Crystal; Space group; Case; Method; Remark; Result
α-phase Al₂O₃(0001) surface after hydroxylation, with an areal density of bridging OH of 15.3 nm⁻²; -; reaction O-H* + Cu(hfac)2 → O-Cu(hfac)* + Hhfac (first ligand exchange), surface cell area 1.37 nm²; rev-vdW-DF2//r2SCAN+rVV10; r2SCAN+rVV10 missed its lab check on barriers; overall barrier height, largest energy difference between any state and a later, higher one, counting desorption 2.03 eV
Ti(OiPr)4 adsorbed on bare Ti(0001); -; non-dissociative adsorption, θ = 0.64 nm⁻²; r2SCAN+rVV10; "partly dissociated, with a bond stretched by over 18%; the slab's magnetism is unchecked; the slab's magnetism is probably much exaggerated; at best metastable, as a reacted form is lower in r2SCAN+rVV10"; "slab deformation energy 1.57 eV; ΔE_def of the adsorbate 6.00 eV; interaction energy of the deformed adsorbate and surface -12.39 eV; ΔEc,nl on adsorption (nonlocal dispersion term) -1.32 eV"
initially clean Si(100)-p(2×2) with buckled dimers after adsorption of 13.5 F atoms per nm²; -; surface unit cell of 1.18 nm²; r2SCAN+rVV10; a rebuilt layer, which a real surface needn't reach; "mean Bader charge of added F bonded to 1 Si -0.86 e; mean bonded F-Si interatomic distance, added F attached to 1 Si 1.584 Å"
amorphous 1:4:1 indium-gallium-zinc oxide; -; "O atom (of a hydroxyl; neighbours Ga at 1.97 Å (which has 4 O), Ga at 2.04 Å (4 O), Zn at 2.09 Å (4 O); H at 1.002 Å; 1.0 Å from the defect) at interstitial H (charge -1; as a hydroxyl; nearest metals Ga at 2.3 Å, Zn at 2.6 Å, Ga at 2.6 Å, In at 2.8 Å and Zn at 2.9 Å)"; HSE06 on r2SCAN geometries; "such values missed their lab check; a learned potential made the glass; metals trap two of the electrons, and in HSE06 such forms are almost never as stable as charge +1; includes a lasting rearrangement of the glass"; "¹⁷O C_Q -4.38 MHz; quadrupolar asymmetry parameter ηQ 0.80"
amorphous 2:1:1 indium-gallium-zinc oxide; -; "12 O atoms (those within 4 Å of the defect) at an O vacancy (charge 0; the missing O was bonded to 1 In and 2 Ga; nearest metals In at 1.6 Å, Ga at 1.7 Å, Ga at 2.2 Å, Zn at 3.4 Å and Zn at 3.5 Å)"; r²SCAN; "not checked against measurements; a learned potential made the glass"; average initial-state O 1s core-level binding energy shift relative to the same atoms in the defect-free structure 0.09 eV
amorphous indium-gallium oxide (1:2 In:Ga); -; "O atom (bonded to 1 In and 2 Ga; 2.62 Å from the defect) at interstitial H (charge -1; as H on metal; nearest metals In at 1.8 Å, In at 2.0 Å, Ga at 2.7 Å, Ga at 2.9 Å and Ga at 3.0 Å)"; LAK on r2SCAN geometries; "such values missed their lab check; a learned potential made the glass; usually not the lowest form at this charge"; ¹⁷O C_Q 4.10 MHz
stibnite antimony sulfide; -; scandium substituting for antimony, substitutional on Wyckoff site 4c, surrounded by 5 sulfur atoms at a mean 2.70 Å, atoms taken from and returned to the pure elements; r2SCAN+rVV10 with HSE06 band edges; not checked against measurements; "E_form (EF at midgap) -4.11 eV; ground-state defect charge for EF − EV = Eg/2 0.00 e"
CO adsorbed on H-terminated Ge(110), with one H on each top Ge atom; -; non-dissociative adsorption, θ = 0.74 nm⁻²; ωB97M-V//r2SCAN+rVV10; not checked against measurements; ΔE_ads (negative means binding) -0.11 eV
Q³ α-cristobalite SiO₂(101) surface (4.9 SiOH nm⁻²); -; band of the C-H stretch of CH bonded to two C and Ru (5 modes per cell) at the reacting site before the step O-Ru(C5H5)* + H2O + H2O → O-Ru(OH)* + CpH + H2O (earlier: RuCp2 binds at O-H and loses Cp as CpH), 1.6 nm² supercell; rev-vdW-DF2; -; mean internuclear distance r of the bonds taking part in the stretch 1.090 Å
interstitial O near the interface of SiO2 on Si0.75Ge0.25(001) strained to Si; -; 0.8 Å into the Si0.75Ge0.25 from interface 2, bonded to 2 Si at charge 0, bonded to 2 Si at charge -2; HSE; "one site in one model; its rebonding leaves an atom further out short of a bond; this method missed its lab check"; effective Hubbard correlation energy U of the defect at charge -1 -3.92 eV
ruthenium metal; P6₃/mmc, hexagonal; pair of substitutional copper (replacing ruthenium) and interstitial oxygen atoms, supercell of 96 sites, pair distance 3.10 Å, 2 shared host neighbours, O with 4 neighbouring Ru; RPBE on rescaled r2SCAN geometries; "not checked against measurements; the interaction reaches far, so further shells and periodic images may matter"; pair binding energy (positive when binding is favorable) 0.134 eV
amorphous In-Ga-Zn oxide (In:Ga:Zn = 1:2:1); -; O vacancy holding two H (charge +2); r²SCAN; "not checked against measurements; a learned potential made the glass; without the cell's charged background, about 0.2 eV higher per unit of positive charge; with the core hole its sign may differ; some sites include a lasting rearrangement of the glass"; "initial-state O 1s BE shift (avg. over non-OH O within 4 Å of the defect vs. same atoms without it, avg. of 8 sites) 0.19 eV; initial-state O 1s core-level shift (CLS) in binding energy, averaged over non-OH O within a 4 Å radius of the defect versus the same atoms in the pristine host, lowest among 8 defect sites 0.07 eV; initial-state O 1s ⟨EB(with defect) − EB(without defect)⟩ over the same non-OH O atoms within 4 Å of the defect (maximum of 8 sites) 0.36 eV"
hydrogen-passivated Si₀.₅Ge₀.₅(100)-2×1 surface with a single H bonded to every dimer atom; -; etch step (*Ge)(*Si)(*SiH)Ge(OH) + H2O(g) + H2O(g) → (*Ge)(*Si)Ge(OH)2 + *SiH2 + H2O(g) (H2O breaking the Ge-Si dimer bond, with a second H2O as the proton's relay), reacting Ge with initial Ge–O 1.81 Å, Ge–Si 2.40 and 2.48 Å and Ge–Ge 2.45 Å, 2.48 Å bond cleaved, 1.22 nm² supercell; rev-vdW-DF2//r2SCAN+rVV10; "r2SCAN+rVV10 missed its lab check on barriers; a higher saddle may lie on the way; a lower path may exist; one random arrangement of the alloy; the saddle covers only part of the step"; "activation energy from the adsorbed state 1.40 eV; energy of the transition state with respect to the infinitely separated reactants 0.49 eV; reverse barrier height measured from the adsorbed product state 1.16 eV"
B1 magnesia; -; copper substituting for magnesium, charge +1, spin 1, about Oh symmetry, nucleus: Mg with 6 O at 2.08 to 2.11 Å, 2.98 Å from the atom with the most spin, mean of 12 alike; DD-PBE0 on HSE06 geometries; the isotropic part lacks core polarization; "²⁵Mg isotropic hyperfine coupling constant 0.44 MHz; ²⁵Mg axial hyperfine parameter b (A∥ = a + 2b) -0.12 MHz"
short-circuited metal-insulator-metal stack (metal: Pt(111), insulator: wurtzite Al₀.₆₇Sc₀.₃₃N(0001)); -; 8 cation planes thick, ordered alloy with zigzag chains of the rarer cation, fcc Pt strained to fit the film, abrupt single-domain model, with Hf in place of all the outermost cations at its top interface; PBEsol with a finer k-mesh on r2SCAN+rVV10 geometries; not checked against measurements; energy difference between polarization states (up minus down) -0.84 J m⁻²
pentatitanium trisilicide; P6₃/mcm, hexagonal; fluorine interstitial migration; r2SCAN+rVV10 on rescaled r2SCAN geometries; not checked against measurements; "classical migration barrier in the [001] direction (no zero-point correction) 1.93 eV; migration energy Em along [001] including r2SCAN ZPE 1.93 eV"
bismuth interstitial in amorphous Ni₆₀Nb₄₀; -; atom relaxed after insertion at the largest voids, unweighted mean over sites; PBEsol on r2SCAN geometries; "not checked against measurements; a learned potential made the glass"; E_sol (ref. bulk Bi) 1.87 eV
amorphous In-Ga-Zn oxide (In:Ga:Zn = 1:1:2); -; Zn atom (bonded to 4 O at 1.94 to 2.08 Å), defect-free, quenched sample 7; r²SCAN; "such values missed their lab check; a learned potential made the glass"; "C_Q(⁶⁷Zn) 34.0 MHz; quadrupolar asymmetry parameter ηQ 0.81"
ferroelectric t-PbZr₀.₅Ti₀.₅O₃(001) (P4mm) between (001)-oriented rhodium plates with no voltage across them; -; 17 cation planes thick, ending in (Zr,Ti)O2, ordered alloy, fcc Rh strained to fit the film, abrupt single-domain model, planes counted from the interface that the polarization points away from; r2SCAN+rVV10; "not checked against measurements; the electrode is strained by up to 6.0%"; "average Bader charge of the cations in cation plane 1 2.37 e; average Bader charge of the cations in cation plane 2 1.41 e; average Bader charge of the cations in cation plane 3 2.46 e; average Bader charge of the cations in cation plane 4 1.40 e; average Bader charge of the cations in cation plane 5 2.46 e; average Bader charge of the cations in cation plane 6 1.40 e"
interstitial H near the HfO₂/GaAs(110) interface; -; 5.4 Å into the amorphous HfO2 from interface 1, the upper (110) face of GaAs against HfO2, bonded to 1 O at charge +1, bonded to 2 Hf at charge -1; HSE; "one site in one model; the H stays a proton, with its electrons on the stack's own atoms"; "integrated spin density in charge state 0 1 μ_B; shortest bond length of the H atom, to O, charge state 0 0.981 Å; IAO charge of the H atom, charge state 0 0.36 e; largest atomic Hirshfeld spin population, on Hf, charge state 0 0.38 μ_B"
aqueous Al–N oxidation reaction between H₂O₂ and the AlCl₂(H₂O)–NH₂ molecular cluster model of AlN; -; 3 more waters included explicitly, 1 mol dm⁻³ etchant, oxidation proceeds stepwise; ωB97M-V/SMD//B3LYP-D4; "this method missed its lab check; B3LYP-D4 and ωB97M-V disagree, so the saddle may be misplaced; probably too high, as this functional overestimates saddles with a long O-O bond; the metal has fewer neighbors than in many solids, so may react far more easily than its film; the metal may hold too few waters; ωB97M-V's barriers on metals are below measured ones"; "activation free energy at 25 °C (largest rise from the reactants or any earlier minimum) 164.7 kJ/mol; log10 of the reaction rate per bond in 1/s from the Eyring equation at 25 °C with 1 M etchant -16.1"
amorphous 1:3:6 indium-gallium-zinc oxide; -; "Zn atom (bonded to 4 O; 3.33 Å from the defect) at an O vacancy holding two H (charge 0; as two H on metals; the missing O was bonded to 1 Ga and 3 Zn; nearest metals Ga at 1.6 Å, Zn at 2.1 Å, Zn at 2.2 Å, Zn at 2.7 Å and Zn at 3.4 Å)"; LAK on r2SCAN geometries; "such values missed their lab check; a learned potential made the glass"; C_Q(⁶⁷Zn) -18.9 MHz
the aqueous conversion of [Mn(C4H3O6)(H2O)3]⁻ (octahedral, sextet, ligand bound by 1 alcohol O and 2 carboxyl O, protonated at alcohol O) to [Mn(C4H4O6)(OH)(H2O)2]⁻ (octahedral, sextet, ligand bound by 2 alcohol OH and 1 carboxyl O, protonated at coordinated alcohol O ×2); -; "balanced by liquid water; ligand, in any protonation state: L-tartrate"; ωB97M-V/SMD//B3LYP-D4 with no outer waters; not checked against measurements; standard Gibbs free energy change at 25 °C 7.9 kJ/mol
amorphous-phase GeS₂; -; reaction S-S + H2O → S-OH + H-S of one molecule with one S-S bond, d(S–S) = 2.06 Å for a single typical bond, attacked S: 1 S, 1 Ge, leaving S: 1 S, 1 Ge, 102° to the bond; rev-vdW-DF2 on r2SCAN+rVV10 geometries; "the same calculation in r2SCAN+rVV10 missed its lab check on reaction energies; a learned potential made the glass"; E(product) − E(empty glass) − E(free molecule) 0.65 eV
boron nitride; F4̄3m, cubic; boron antisite on the nitrogen site, charge 0, spin 1, about Cs symmetry, nucleus: N with 4 B at 1.56 to 1.57 Å, 2.53 Å from the atom with the most spin, mean of 2 alike; PBEsol on HSE06 geometries; the ground state is unsure; "¹⁴N isotropic hyperfine coupling constant 4.06 MHz; ¹⁴N dipolar HFCC A_dip (A∥ = A_iso + 2A_dip) 1.51 MHz; CQ(¹⁴N) -0.20 MHz; net unpaired spin inside the atomic Voronoi polyhedron 0.051 electrons"
reaction Ru(EtCp)2(g) + Al(CH3)3(g) → RuAl(s) + 14/3 CH3CCH(g) + 11/12 C2H4(g) + 7/6 CH4(g); -; -; RPBE//rev-vdW-DF2; this method missed its lab check, putting depositions too far uphill; "ΔE_elec of reaction 6.04 eV; ΔrG at 200 °C, pi = 1 bar for every gas 1.88 eV; ΔrG at 300 °C, pi = 1 bar for every gas 1.09 eV; ΔrG at 400 °C, pi = 1 bar for every gas 0.31 eV"
bare GaN(10-10); -; Al atom (bonded to 3 C, and to N of the surface) of intact adsorbed AlEt3, coverage 1.01 per nm²; r2SCAN ΔSCF on r2SCAN+rVV10 geometries; "not checked against measurements; at best metastable, as a reacted form is lower"; "ΔBE(Al 2p3/2) relative to Al bound to 3 C in TEAl vapor -0.89 eV; initial-state part of the Al 2p3/2 shift (relative to Al bonded to 3 C in gaseous AlEt3) 0.71 eV; final-state (screening) part of the Al 2p3/2 shift (relative to Al bonded to 3 C in gaseous AlEt3) -1.60 eV"
splitting of surface-bound HCHO into surface-bound CH₂ and one oxygen adatom on iridium (111) precovered with methylcyclopentadienyl at an areal density of 1.9 nm⁻²; -; 1.61 nm² surface supercell; optB88-vdW//rev-vdW-DF2; the same calculation in rev-vdW-DF2 missed its lab check on clean surfaces' barriers; activation energy from the adsorbed reactant 0.99 eV
SiO₂/4H-SiC(112̄0) interface; -; "Si on C's site (charge 0; 2.0 Å into the 4H-SiC from the interface; nearest its centre are Si at 0.0 Å, C at 2.0 Å and Si at 2.2 Å) in a stack"; PBEsol on HSE06 geometries; "atoms' shifts narrowly missed their lab check; one small model of the interface"; "defect-induced initial-state C 1s CLS of a single atom at 2.0 Å from the centre of the defect -1.41 eV; defect-induced Si 2p core-level binding energy shift (initial-state approximation, single atom at 2.2 Å from the defect centre, lower-valued of 2 groups there) -0.61 eV; initial-state Si 2p BE shift due to the defect for the atom with the higher of 2 distinct values 2.2 Å from its center -0.49 eV; defect-induced initial-state Si 2p CLS of a single atom at 2.3 Å from the centre of the defect -0.01 eV; defect-induced initial-state Si 2p CLS of a single atom at 2.6 Å from the centre of the defect -0.09 eV; defect-induced initial-state O 1s CLS of a single atom at 2.7 Å from the centre of the defect -0.13 eV"
3C-silicon carbide; -; vacant silicon site neighboring germanium substituting for silicon, in the most stable geometry along its diffusion pathway; r²SCAN; "a rival form or path lies close; not checked against measurements"; elastic dipole P at charge -1, Fermi level at the valence band maximum, with Pij = P δij (positive for expansion of the host) 7.7 eV
m-hafnia; -; hydrogen in an interstitial position neighboring titanium substituting for hafnium, spin state with total moment 1 μB for defect charge 0 and 0 μB for defect charge -1, metastable form of the defect at charge 0; r²SCAN; "one charge is never the lowest (negative U); one vibration describes it poorly; from an extrapolated curve; such values missed their lab check"; Huang–Rhys factor in charge state -1, starting from the geometry of charge state 0 42
O interstitial near the amorphous HfO₂/amorphous Al₂O₃ interface; -; charge-dependent bonding (+2: 2 Al + 1 O, -2: 4 Al), 1.8 Å within a-HfO₂ from interface 1; TASK; "one site in one model; one charge is only metastable; the glass itself may hold the carrier; the defect moves or rebonds away from this site; its depth differs with its charge; the same calculation in HSE06 missed its lab check"; "(+2/+1) charge transition level above the a-HfO₂ VBM -0.17 eV; (+2/0) charge transition level above the a-HfO₂ VBM -0.07 eV"